Simulation summary

crystal & case & method & remark & result \\
\hline
atomic O on the Si-terminated tetragonal WSi2(112) surface & most favorable site, 1.2 O atoms nm⁻² & rev-vdW-DF2 & - & height of O above the clean surface's top atoms 0.76 Å; distance from O to the nearest Si 1.71 Å; Bader charge of O -1.58 e \\
subsurface interstitial O under the Si-terminated CoSi2(111) surface & 2.0 O atoms/nm², most stable site 2.58 to 5.16 Å deep & rev-vdW-DF2 & - & height of O above the clean surface's top atoms -3.67 Å; distance from O to the nearest Si 1.70 Å; distance from O to the nearest Co 1.88 Å; Bader charge of O -1.54 e \\
atomic oxygen incorporated interstitially just below the (111)-oriented Pt surface & 2.1 O atoms/nm², lowest-energy site 2.15–4.3 Å below the surface & rev-vdW-DF2 & - & height of O above the clean surface's top atoms -2.77 Å; distance from O to the nearest Pt 2.00 Å; Bader charge of O -0.71 e \\
activated complex for oxygen diffusion into the (100) face of palladium & O at 1.6 at./nm², between its strongest binding sites on the surface and within 2.15 Å below it & rev-vdW-DF2 & - & height of O above the clean surface's top atoms -0.21 Å; distance from O to the nearest Pd 1.96 Å; Bader charge of O -0.74 e \\
one O solute atom at a substitutional site 4.0 Å under the FM Ni(111) surface & relaxed O position: off-site & rev-vdW-DF2 & - & height of O above the clean surface's top atoms -3.72 Å; displacement of O from the lattice site 0.85 Å; distance from O to the nearest Ni 1.88 Å; Bader charge of O -0.85 e; change in the slab's magnetic moment -0.3 μB; largest displacement of a host atom 0.06 Å \\
interstitial O in the subsurface of Al-terminated θ-CuAl₂(001) & 5.5 O/nm² adlayer (4 per cell), weakest-bound atom placed in its most stable position 2.15 to 4.3 Å beneath the surface, all others adsorbed & rev-vdW-DF2 & - & height of O above the clean surface's top atoms -3.66 Å; distance from O to the nearest Al 1.87 Å; distance from O to the nearest other O of the layer 5.86 Å; Bader charge of O -1.83 e \\
O-doped Ru(101̄1) (one substitutional dopant, site 2.3 Å below the surface) & relaxed O position: off-site & rev-vdW-DF2 & metastable, as the impurity lies over 1 eV lower away from the site & height of O above the clean surface's top atoms -1.23 Å; displacement of O from the lattice site 1.07 Å; distance from O to the nearest Ru 1.93 Å; Bader charge of O -0.80 e; largest displacement of a host atom 0.13 Å \\
interstitial O in the subsurface of Si-terminated IrSi(011) & axes b < a < c, 1.3 O atoms/nm², most stable site 2.15 to 4.3 Å deep & rev-vdW-DF2 & a whole plane shifted sideways, so it may depend on the slab's size & height of O above the clean surface's top atoms -3.37 Å; distance from O to the nearest Si 1.71 Å; Bader charge of O -1.48 e \\
O in place of one Si atom 0.4 Å below the Si-terminated NbSi2(10-12) surface & O relaxes off the site & rev-vdW-DF2 & - & height of O above the clean surface's top atoms -0.13 Å; displacement of O from the lattice site 1.56 Å; distance from O to the nearest Nb 1.92 Å; Bader charge of O -1.04 e; largest displacement of a host atom 0.16 Å \\
O in place of one Si atom 4.6 Å below the Si-terminated NiSi2(111) surface & O relaxes off the site & rev-vdW-DF2 & - & height of O above the clean surface's top atoms -3.88 Å; displacement of O from the lattice site 1.15 Å; distance from O to the nearest Si 1.64 Å; distance from O to the nearest Ni 2.06 Å; Bader charge of O -1.34 e; largest displacement of a host atom 0.14 Å \\
atomic oxygen incorporated interstitially just below the (111)-oriented Rh surface & 5.3 O/nm² adlayer (3 per cell), weakest-bound atom placed in its most stable position 2.15 to 4.3 Å beneath the surface, all others adsorbed & rev-vdW-DF2 & - & height of O above the clean surface's top atoms -3.58 Å; distance from O to the nearest Rh 1.92 Å; distance from O to the nearest other O of the layer 5.28 Å; Bader charge of O -0.81 e \\
the transition state for diffusion of O into the Si-terminated TaSi2(10-12) surface & the most weakly bound atom of an adsorbed layer of 4.9 O atoms/nm² (5 per cell), with the others left on the surface, between its most stable site on the surface and that up to 2.15 Å deep & rev-vdW-DF2 & the saddle leads to a state with a displaced host atom & height of O above the clean surface's top atoms 0.10 Å; distance from O to the nearest Si 1.80 Å; distance from O to the nearest Ta 1.98 Å; distance from O to the nearest other O of the layer 2.46 Å; Bader charge of O -1.33 e \\
atomic O on the Al/Ni-terminated NiAl(110) surface & the most weakly bound atom of an adsorbed layer of 5.7 O atoms/nm² (4 per cell), with the others left on the surface, most stable site & rev-vdW-DF2 & metastable, as a structure with another adatom moved lies lower & height of O above the clean surface's top atoms 1.07 Å; distance from O to the nearest Al 1.77 Å; distance from O to the nearest Ni 2.01 Å; distance from O to the nearest other O of the layer 2.88 Å; Bader charge of O -1.47 e \\
O_Ni in NiSi(010) (Ni/Si-terminated, site depth 3.3 Å) & O relaxes to an off-site position, axes chosen so that b < a < c & rev-vdW-DF2 & - & height of O above the clean surface's top atoms -3.35 Å; displacement of O from the lattice site 1.14 Å; distance from O to the nearest Si 1.76 Å; Bader charge of O -1.69 e; largest displacement of a host atom 0.34 Å \\
subsurface interstitial O under the Al/Ir-terminated IrAl(110) surface & the most weakly bound atom of an adsorbed layer of 9.8 O atoms/nm² (5 per cell), with the others left on the surface, most stable site up to 2.15 Å deep & rev-vdW-DF2 & - & height of O above the clean surface's top atoms -0.26 Å; distance from O to the nearest Al 1.87 Å; distance from O to the nearest Ir 2.06 Å; distance from O to the nearest other O of the layer 2.45 Å; Bader charge of O -1.26 e \\
substitutional O at the Ti site 0.2 Å below the Si/Ti-terminated Ti₅Si₃(0001) surface & relaxed O position: off-site & rev-vdW-DF2 & - & height of O above the clean surface's top atoms -1.46 Å; displacement of O from the lattice site 2.32 Å; distance from O to the nearest Ti 2.05 Å; Bader charge of O -1.33 e; largest displacement of a host atom 0.37 Å \\